Simulation summary

compound; symmetry; system; functional; nearest-neighbor Ta-O distance (charge state -1) [angstrom]; Ta off-site displacement, q = -1 [angstrom]; nearest-neighbor Ta-O distance (charge state -2) [angstrom]; Ta off-site displacement, q = -2 [angstrom]; nearest-neighbor Ta-O distance (charge state -3) [angstrom]; Ta off-site displacement, q = -3 [angstrom]
cubic Sc2O3; Ia-3; Ta on Sc's site, on the 24d site with 6 O neighbours at a mean 2.12 Å; DD-RSH-CAM; 1.96; 0.43; 2.03; 0.48; 2.01; 0.55